With WC, we obtain for neutral antisite strontium on the lanthanum sublattice (Sr(La)) in LaSrPSe (space group R3m) (28-atom supercell, referenced to the pure elements) (remark: doubtful: it includes the strain energy of another functional's geometry) a defect formation enthalpy ΔH_f of 1.4 eV. With PBEsol, we obtain for a substitutional manganese impurity at the platinum site (Mn(Pt)) (site 1 of 3) in Sr-Pt-Zn-Ga compound Sr2Pt4Zn3Ga (space group C222) (substitution level 1/12) a substitution energy of 1.9 eV. With r²SCAN, we obtain for In2Al3P5 (space group R3m) an a-axis lattice constant of 3.987 angstrom, a cell length c of 48.99 angstrom, a ρ of 3.437 g/cm³, an average nearest-neighbor distance of 2.410 angstrom and a shortest interatomic distance of 2.353 angstrom. With PET-OMat-S (machine-learned potential), we obtain for Ga6PAs5(100) (space group C2) (11.9 Å thick film) an E_surf of 0.6 J m-2.